Formula, Case, Functional, Remark, Segregation energy from the film's middle (negative if favorable) [eV per Zn]
free-standing (-111) slab of monoclinic (P21/c) Hf₀.₅Zr₀.₅O₂ with 6 cation layers, "alternating Hf/Zr cation planes, unpassivated, 1 Zn_Hf + 1 V_O per 44 Å² surface cell, dopants in the subsurface (second) cation layer", LDA on r2SCAN+rVV10 geometries, the same calculation in r2SCAN+rVV10 missed its lab check, -0.507